crystal	theory	G-modulus [GPa]	Young's modulus E [GPa]
chalcopyrite CuBSe$_{2}$	r2SCAN	55	138